monoclinic C6H4BBrO2 [C2/c, monoclinic], -0.75% biaxial strain in the (001) plane; HSE06+D3; longest H–neighbour distance in the first coordination sphere 1.082 Å
triclinic C6H9N5Pd [P-1, triclinic], at 4 GPa; r2SCAN+D3(BJ); longest H–neighbour distance in the first coordination sphere 1.090 Å; volumetric strain -13.69 %
monoclinic C6H3F3 [C2/c, monoclinic], at 3 GPa; r2SCAN+D3(BJ); longest H–neighbour distance in the first coordination sphere 1.077 Å; volumetric strain -15.12 %
C10H16O5 [P1]; rVV10; longest H–neighbour distance in the first coordination sphere 1.104 Å